VASP (PBE) gives Ge in Si(001) under As at Δμ = −0.1 eV a surface energy γ of 0.423 J m⁻², a surface-clearing potential of -0.875 eV, a mean surface stress ⟨f⟩ of 1.64 N/m, a distance in μ from phase coexistence of 0.77 eV and an energy of segregation of -0.0817 eV.